Simulation summary

Fe1 Ni6 Pt1 in Fm-3m was studied in GGA-PBE, where its total magnetic moment per atom equals 0.9 Bohr magnetons per atom.
Al8 S3 Se3 Te2 in P3m1 was studied in PBE+D3(BJ), where its calculated density equals 3.386 g cm⁻³, its mean nearest-neighbor separation equals 2.455 Å, its lattice parameter along the a axis equals 3.748 Å, its unit cell dimension c equals 32.41 Å and its avg. NN distance at the Al site (4 neighbors) equals 2.485 Å.